DFT results

Compound, Space group, Case, Method, Remark, Substitution energy [eV]
ordered Sc0.875Al0.125N, #47, "carbon incorporated on the nitrogen sublattice (site 1 of 4), 1 out of 16", HSE06 hybrid DFT, -, 4.41
K2SnZrSe4, #10, "hafnium incorporated on the zirconium sublattice, 1 out of 4", r2SCAN meta-GGA, -, 0.19
Ti2WNi, #225, "molybdenum incorporated on the titanium sublattice, 1 out of 16", r2SCAN+SOC, doubtful: it includes the strain energy of another functional's geometry, 0.46
Sc4Si3, #220, "arsenic incorporated on the silicon sublattice, 1 out of 12", r2SCAN+SOC, -, -1.46
orthorhombic LaTaO4, -, "platinum incorporated on the tantalum sublattice, 1 out of 4", DFT (PBEsol), -, 9.43
RuPdAs, #216, "phosphorus incorporated on the arsenic sublattice, 1 out of 16", OFR2, doubtful: it includes the strain energy of another functional's geometry, -0.77
Mn3Co4Si, I4/mmm, "Zn substituting for Mn (site 1 of 2), 1 in 12", MACE-MPA-0 (machine-learned potential), -, 0.43
IrCoPt, #107, "nickel incorporated on the iridium sublattice, 1 out of 18", SevenNet-l3i5 (machine-learned potential), -, -0.28